Computed values

crystal; space group; case; functional; remark; result
wurtzite-phase Al0.67Sc0.33N(0001) layer between two molybdenum (110) contacts held at the same potential; -; 8 cation planes thick, ordered alloy with zigzag chains of the rarer cation, bcc Mo strained to fit the film, abrupt single-domain model, polarized from bottom to top, with one N vacancy in the outermost layer at the top interface, one per 83 Å², neutral cell; RPBE on r²SCAN+rVV10 geometries; not checked against measurements; vacancy formation energy (relative to N2 at 0 K, uncorrected) 2.39 eV
amorphous In-Ga-Zn oxide (In:Ga:Zn = 5:1:6); -; O atom (bonded to 2 In and 1 Zn at 1.99 to 2.09 Å), defect-free, quenched sample 6; HSE06 on r²SCAN geometries; "such values missed their lab check; a learned potential made the glass"; quadrupole coupling C_Q of ¹⁷O 4.25 MHz
Mo at the Σ7(321)[-111] symmetric tilt GB in fcc Ir; -; solute in place of Ir, solute density per area 3.62 nm⁻²; r²SCAN + Landauer transport; "this method missed its lab check on pure metals' clean boundaries; the solute hardly binds there; the solute's site lies off the boundary plane; may not be converged"; "specific resistance added to the clean boundary's 0.181 fΩ m²; specific resistance 0.936 fΩ m²; mean electron reflection probability 65.2 %; Landauer conductance per area 0.6969 ×10¹⁵ S/m²"
alpha-quartz SiO2; No. 154; Te_O, charge +1, spin 1/2, about C1 symmetry, nucleus: Si with 3 O at 1.59 to 1.60 Å and 1 Te at 2.47 Å, 2.47 Å from the atom with the most spin, mean of 2 alike; DD-PBE0 on HSE06 geometries; -; net spin on the atom (in its Voronoi cell) 0.001 electrons
CH3CH2I on CO-precovered Rh(111) (9.9 CO/nm²); -; 1.01 nm² surface supercell; rev-vdW-DF2; -; "net Bader charge on the adsorbate 0.52 e; work function change on adsorption -1.20 eV; highest harmonic wavenumber of the adsorbate 3093 cm-1"
InAlP2:Sn (P-4m2, [Sn] = 3.4×10²⁰ cm⁻³, 3.12% of Al sites); -; ordered-alloy model without spin-orbit coupling, periodic arrangement of neutral dopant atoms, undoped bulk r2SCAN cell dimensions; TASK on r²SCAN geometries; not checked against measurements; "magnetic moment per dopant 0.98 μB; magnetic moment on Sn 0.17 μB; magnetic moment on Sn's neighbors 0.36 μB"
HfO2; No. 29; C_O-La_Hf, charge 0, spin 1/2, on the O site with 4 Hf at a mean 2.18 Å, about C1 symmetry, nucleus: Hf with 7 O at 1.99 to 2.61 Å and 1 C at 2.14 Å, 2.14 Å from the atom with the most spin; PBEsol on HSE06 geometries; the electron may be partly the host's own; net spin on the atom (in its Voronoi cell) 0.005 electrons
H_O in an amorphous-ZrO2 stack between TiN(001) electrodes carrying 5.2×10¹⁴ additional O per cm²; -; 1.9 Å from the outermost electrode layer at interface 1, site with 1 Ti + 2 Zr nearest neighbours, areal density 8.6×10¹³ cm⁻²; r2SCAN meta-GGA; "one site in one model; includes a wider rearrangement of the stack; only its sign was checked against measurements"; shift of the electron barrier (positive if the effective work function rises) -0.14 eV
4H-SiC; -; Be_Si-Ti_Si, Si_h–Si_k site pair, M(q = 0) = 2 μ_B, M(q = -1) = 1 μ_B; HSE06 hybrid DFT; the spin is unsure; "transition level above valence band (0/-1) 0.42 eV; transition level below conduction band (0/-1) 2.72 eV"
InP; -; Ta_In, μ_tot(q = +1) = 1 μB, μ_tot(q = 0) = 2 μB; r2SCAN meta-GGA; such values missed their lab check; "relaxation energy (charge +1, from the geometry of charge 0) 0.11 eV; Huang Rhys factor (charge +1, from the geometry of charge 0) 5.0; effective phonon energy (charge +1, along the +1/0 configuration coordinate) 19 meV; relaxation energy (charge 0, from the geometry of charge +1) 0.11 eV; Huang Rhys factor (charge 0, from the geometry of charge +1) 4.9; effective phonon energy (charge 0, along the +1/0 configuration coordinate) 20 meV"
Al(001)/P4mm-BaTiO3(001)/Al(001) junction in short circuit; -; 16 cation planes thick, ending in TiO2 below and BaO above, fcc Al strained to fit the film, started as one domain, polarized toward the top interface, polarity named as it started, planes counted from the interface that the polarization points away from; r²SCAN+rVV10; "not checked against measurements; the film split into two opposed domains, so its polarization and field are only means; an electrode reconstructed"; "mean cation Bader charge in cation plane 13 2.25 e; mean cation Bader charge in cation plane 14 1.56 e; mean cation Bader charge in cation plane 15 2.22 e; mean cation Bader charge in cation plane 16 1.48 e"
rutile TiO2; P42/mnm; F on O's site next to F on O's site, charge +1, spin 1/2, about C1 symmetry, nucleus: Ti with 6 O at 2.01 to 2.04 Å, with the most spin; PBEsol on HSE06 geometries; "hardly checked against measurements for such a metal; this charge is never the stable one; the orbital term is left out, and may be large"; axial ⁴⁷Ti hyperfine coupling b (A∥ = a + 2b) 6.28 MHz
β-Si3N4(0001) with 6.0 OH and 6.0 NH per nm²; -; "C atom (bonded to 3 H and In; one of 3 alike) of intact adsorbed InMe3, coverage 0.67 per nm²"; PBEsol ΔSCF on r²SCAN+rVV10 geometries; "not checked against measurements; the surface is metastable, as it has a lower form"; core-level C 1s binding-energy shift (relative to C bonded to 3 H and In in gaseous InMe3) -0.63 eV
gaseous Y(iPr-fmd)3⁺; -; doublet, cation of: tris(N,N'-diisopropylformamidinato)yttrium; ωB97X-D3(BJ); -; "Hirshfeld charge on the Y atom 0.67 e; least positive Hirshfeld charge on one N,N'-diisopropylformamidinato ligand -0.09 e; most positive Hirshfeld charge on one N,N'-diisopropylformamidinato ligand 0.53 e; Hirshfeld spin population on the Y atom 0.01; lowest Hirshfeld spin population on one N,N'-diisopropylformamidinato ligand 0.00; highest Hirshfeld spin population on one N,N'-diisopropylformamidinato ligand 0.98"
CuAu-I ordered InGaAs2; P-4m2; Si on Ga's site next to a vacancy of In, In and Ga in alternate (001) planes (the real alloy is mostly random), charge 0, C1 symmetry, local vibrational mode: the 2nd highest of 3; r2SCAN meta-GGA; -; "share of the mode's kinetic energy (on the defect's Si) 0.82; share of the mode's kinetic energy (on an As 2.42 Å from the defect's Si, the higher in share of 2 such) 0.09; share of the mode's kinetic energy (on an As 2.42 Å from the defect's Si, the lower in share of 2 such) 0.05; angle of the motion from the c axis (for the defect's Si) 38 degrees"
amorphous gallium-zinc oxide (1:5 Ga:Zn); -; "Zn atom (bonded to 4 O; 3.84 Å from the defect) (the higher in coupling of 2 such) at an O vacancy holding one H (charge -1; as H on metal; the missing O was bonded to 1 Ga and 2 Zn; nearest metals Ga at 1.5 Å, Zn at 1.5 Å, Zn at 1.9 Å, Zn at 3.1 Å and Zn at 3.2 Å)"; LAK on r²SCAN geometries; "such values missed their lab check; a learned potential made the glass; it may ionize in a larger cell; metals trap two of the electrons, and in HSE06 such forms are almost never as stable as charge +1"; quadrupole coupling C_Q of ⁶⁷Zn 32.2 MHz
reactant complex of the gas-phase ligand exchange ScCp2Cl + Si2H6 → ScHCp2 + SiH3SiH2Cl; -; 2S+1 = 1; PW6B95-D3(BJ)//ωB97X-D3(BJ); not checked against measurements; enthalpy at 298 K relative to the separated reactants -37.7 kJ/mol
Zr4Al3; No. 191; C_i-v_Al, in a hole beside the vacant site; PBEsol + defect scattering theory; not checked against measurements; residual resistivity in the dilute limit (averaged over directions) 46.7 μΩ cm per at.%
initially bare diamond(100), with symmetric dimers (2×1), after adsorbing 1.0 HF per nm²; -; surface unit cell of 1.01 nm²; RPBE//r²SCAN+rVV10; "r2SCAN+rVV10 missed its lab check on level shifts; r2SCAN+rVV10's magnetism here may be an artefact"; shift of the vacuum level from the unmodified surface (against the potential deep in the slab) -0.07 eV
GaN; -; Li_Ga-Li_i, charge +1, spin 1, about Cs symmetry, nucleus: Li with 4 N at 1.96 to 2.15 Å, 1 Li at 2.09 Å and 3 Ga at 2.48 to 2.51 Å, part of the defect, 2.0 Å from the atom with the most spin; HSE06 hybrid DFT; -; net p spin on the atom (in its PAW sphere) 0.005 electrons
hafnon (HfSiO4); -; Sb_Hf, μ_tot(q = -4) = 1 μB, μ_tot(q = -5) = 0 μB; DD-r²SCAN; "one charge is never the lowest (negative U); it has rearranged away from the named sites; an unsure charge correction"; "transition level above valence band (-4/-5) 7.28 eV; transition level below conduction band (-4/-5) 1.31 eV"
gaseous SnH2Me; -; name: dihydrido(methyl)tin; G0W0@ωB97X-D3(BJ)//ωB97X-D3(BJ); not checked against measurements; "binding energy of occupied level 1 (counted from the highest, with levels of like energy grouped) 8.1 eV; binding energy of occupied level 2 (counted from the highest, with levels of like energy grouped) 10.7 eV; binding energy of occupied level 3 (counted from the highest, with levels of like energy grouped) 11.0 eV; binding energy of occupied level 4 (counted from the highest, with levels of like energy grouped) 11.3 eV; binding energy of occupied level 5 (counted from the highest, with levels of like energy grouped) 11.6 eV; binding energy of occupied level 6 (counted from the highest, with levels of like energy grouped) 14.4 eV"
C diffusion along the Σ5 (210)[001] symmetric tilt grain boundary in fcc Ag; -; -; RPBE; the same calculation in r2SCAN missed its lab check; "migration barrier of the interstitial C (along [001]) 0.26 eV; migration barrier of the interstitial C (along [1-20]) 0.31 eV"
free-standing GeO2(100) thin film (rutile, P42/mnm, 6 cation layers); -; 2×2 supercell, 5 H2O adsorbed on each surface per 51 Å² cell; r²SCAN+rVV10; not checked against measurements; mean Bader charge of H2O bound to no cations (at the surface) 0.01 e